Simulation summary

Q: What does rev-vdW-DF2 give for an ordered monolayer of the thiol C2H6S (R-SH → RS* + ½ H2, R = ethyl) on (111) face of bare aluminum (4.15 molecules per nm², 2 per cell) (remark: not checked against measurements)?
A: The work function of the surface without the monolayer is 4.23 eV.

Task: estimate the r2SCAN+rVV10 on rev-vdW-DF2 geometries result for an ordered monolayer of the amine C6H7N (R-NH2 → RNH2*, R = phenyl) on bare Cu(100) (5.26 molecules per nm², 2 per cell) (remark: not checked against measurements).
Answer: work function of the surface without the monolayer 4.67 eV

Q: What does rev-vdW-DF2 give for an ordered monolayer of the carboxylic acid C7H6O2 (R-COOH → RCOO* + ½ H2, R = phenyl) on bare Ir(111) (4.49 molecules per nm², 2 per cell) (remark: not checked against measurements)?
A: The work function of the surface without the monolayer is 5.79 eV.

Q: What does r2SCAN+rVV10 on rev-vdW-DF2 geometries give for an ordered monolayer of the amine C6H7N (R-NH2 → RNH2*, R = phenyl) on (111) face of bare palladium (5.09 molecules per nm², 2 per cell) (remark: not checked against measurements; r2SCAN+rVV10's magnetism here may be an artefact)?
A: The work function of the surface without the monolayer is 5.35 eV.

Q: What does optB88-vdW on rev-vdW-DF2 geometries give for an ordered monolayer of the alcohol C4H10O (R-OH → RO* + ½ H2, R = butyl) on (111) face of bare platinum (4.28 molecules per nm², 2 per cell) (remark: not checked against measurements; noisy by about 0.05 eV)?
A: The work function of the surface without the monolayer is 5.99 eV.

Q: What does BEEF-vdW on rev-vdW-DF2 geometries give for an ordered monolayer of the thiol C18H38S (R-SH → RS* + ½ H2, R = octadecyl) on bare β-Mo2N(001) (5.54 molecules per nm², 1 per cell) (remark: not checked against measurements; r2SCAN+rVV10's magnetism here may be an artefact)?
A: The work function of the surface without the monolayer is 4.06 eV.

Task: estimate the r2SCAN+rVV10 on rev-vdW-DF2 geometries result for an ordered monolayer of the carboxylic acid C19H38O2 (R-COOH → RCOO* + ½ H2, R = octadecyl) on (110) face of bare niobium (3.72 molecules per nm², 2 per cell) (remark: not checked against measurements).
Answer: work function of the surface without the monolayer 4.67 eV

Task: estimate the r2SCAN+rVV10 on rev-vdW-DF2 geometries result for an ordered monolayer of the phosphonic acid C4H11O3P (R-PO(OH)2 → RPO3* + H2, R = butyl) on adsorbate-free RuAl(110) (3.19 molecules per nm², 2 per cell) (remark: not checked against measurements; r2SCAN+rVV10's magnetism here may be an artefact).
Answer: work function of the surface without the monolayer 4.82 eV

Task: estimate the rev-vdW-DF2 result for an ordered monolayer of the carboxylic acid C3H6O2 (R-COOH → RCOO* + ½ H2, R = ethyl) on (110) face of bare tantalum (4.35 molecules per nm², 1 per cell) (remark: not checked against measurements).
Answer: work function of the surface without the monolayer 5.01 eV

Task: estimate the BEEF-vdW on rev-vdW-DF2 geometries result for an ordered monolayer of the carboxylic acid C12H22O2 (R-COOH → RCOO* + ½ H2, R = undec-10-enyl) on (110) face of bare tungsten (4.04 molecules per nm², 2 per cell) (remark: not checked against measurements).
Answer: work function of the surface without the monolayer 5.07 eV

Task: estimate the optB88-vdW on rev-vdW-DF2 geometries result for an ordered monolayer of the carboxylic acid C13H10O2 (R-COOH → RCOO* + ½ H2, R = biphenyl-4-yl) on adsorbate-free NiAl(110) (4.33 molecules per nm², 2 per cell) (remark: not checked against measurements; noisy by about 0.05 eV).
Answer: work function of the surface without the monolayer 4.88 eV

Task: estimate the optB88-vdW on rev-vdW-DF2 geometries result for an ordered monolayer of the amine C18H39N (R-NH2 → RNH2*, R = octadecyl) on bare Ti(0001) (3.85 molecules per nm², 2 per cell) (remark: not checked against measurements; r2SCAN+rVV10's magnetism here may be an artefact; noisy by about 0.05 eV).
Answer: work function of the surface without the monolayer 4.58 eV